formula; space group; theory; result
Sr2GeO4; P21/c; DFT-HSE06; theoretical E_g 5.52 eV
LuIr7; Fm-3m; DFT-r2SCAN; "D_calc 21.15 g/cm^3; decomposition energy (negative if stable) 38 meV atom⁻¹; cohesive energy 7.07 eV per atom; N(E_F) 0.65 per eV per atom"
Ruddlesden-Popper Sr2CoO4; -; DFT-r2SCAN; mean atomic volume 12.8 Å3/atom
wurtzite LaN; -; Boltzmann equation in the hybrid HSE06; "κ_C/(κ_P + κ_C) at 300 K (phonon BTE, HSE06) 0.23 %; max/min LTC anisotropy at 300 K (DFT-HSE06 + BTE) 1.36; phonon thermal conductivity κ_ph at 300 K in the direction of poorest heat conduction, calculated with HSE06 33.9 W/mK; average phonon broadening relative to mode frequency at 300 K from the BTE with the HSE06 hybrid functional 1.40 %; direction-averaged lattice thermal conductivity κ_lat at 300 K from the HSE06 phonon BTE 37.95 W/mK"